First-principles data

Calculations on a neutral Sb-on-Al antisite in Al3GaSb4 (P-43m) (32-atom cell, from the pure elements) with PBEsol yield an energy of formation of 1.73 eV.
With SevenNet-0 (machine-learned potential), we obtain for neutral antisite niobium on the aluminum sublattice (NbAl) (next to 8 Al, 2 Nb and 2 W) in Al6 Nb1 W1 (P4/mmm) (32-atom simulation cell, with respect to the elemental phases) an energy of formation of 0.34 eV.